1. AlBiSe [P2$_{1}$/m, No. 11]: HSE06+D3(BJ) lowest zone-centre optic mode frequency (negative when imaginary) 50.94 cm⁻¹
2. PbBiVO5 [P-1], at 7.5 GPa: r2SCAN lowest zone-centre optic mode frequency (negative when imaginary) 50.77 cm⁻¹, ε$_{∞}$ (isotropic average) 5.514, directionally averaged long-wavelength refractive index 2.348
3. NbSnS$_{2}$Se$_{2}$ [P$\bar{3}$m1, No. 164]: vdW-DF2 lowest zone-centre optic mode frequency (negative when imaginary) 27.78 cm⁻¹
4. Zr$_{2}$TiAu [P4$_{2}$/mmc, No. 131]: PBEsol lowest zone-centre optic mode frequency (negative when imaginary) 85.13 cm⁻¹, e-ph resistivity at 300 K (I ∥ ab) 49.90 uOhm cm, ρ$_{c}$ (phonon-limited, 300 K) 50.27 uOhm cm, EPC constant λ 0.599, electron mean free path λ (300 K) 3.103 nm
5. In$_{2}$GaAsSb$_{2}$ [P3m1, No. 156]: r2SCAN lowest zone-centre optic mode frequency (negative when imaginary) 25.57 cm⁻¹
6. Ga$_{2}$Al$_{5}$As$_{7}$ [R3m, No. 160]: PET-OMat-S+D3(BJ) (machine-learned potential) lowest zone-centre optic mode frequency (negative when imaginary) 36.30 cm⁻¹, mean κ$_{lat}$ (T = 300 K) 35.02 W/m-K, phonon thermal conductivity perpendicular to the c-axis at 300 K 38.70 W/m-K, c-axis lattice thermal conductivity at 300 K 27.64 W/m-K, average κ$_{L}$ at 300 K (isotopically pure) 35.26 W/m-K
7. Ca$_{2}$Au$_{2}$PSb [P3m1, No. 156], at p = 4 GPa: HSE06 lowest zone-centre optic mode frequency (negative when imaginary) 57.54 cm⁻¹
8. RbIF [I4/mmm, No. 139]: AM05 lowest zone-centre optic mode frequency (negative when imaginary) 43.11 cm⁻¹
9. GeNH$_{6}$F [R3m, No. 160]: PBEsol+D3 lowest zone-centre optic mode frequency (negative when imaginary) -192.4 cm⁻¹
10. CGe$_{2}$Si$_{5}$ [P3m1, No. 156]: GFN1-xTB (tight binding) lowest zone-centre optic mode frequency (negative when imaginary) 56.93 cm⁻¹
11. InAgCl3Br [P1, No. 1]: PBEsol lowest zone-centre optic mode frequency (negative when imaginary) 24.69 cm⁻¹, ε$_{∞}$ (isotropic average) 3.241, directionally averaged long-wavelength refractive index 1.800
12. Cs$_{2}$Cd$_{2}$F$_{4}$BrCl [I4mm, No. 107], in the unit cell of Rb$_{2}$Cd$_{2}$F$_{4}$BrCl: r2SCAN+D4 lowest zone-centre optic mode frequency (negative when imaginary) 42.43 cm⁻¹, ε$_{∞}$ (isotropic average) 2.649, directionally averaged long-wavelength refractive index 1.628, birefringence Δn (n$_{e}$ − n$_{o}$) 0.027